First-principles data

glassy InGaZnO4, Ga atom (bonded to 4 O at 1.86 to 1.93 Å), pristine structure from quench run 4 | HSE06 on r2SCAN geometries (remark: such values missed their lab check; a learned potential made the glass) | quadrupole interaction constant C_Q of the ⁷¹Ga nucleus 15.0 MHz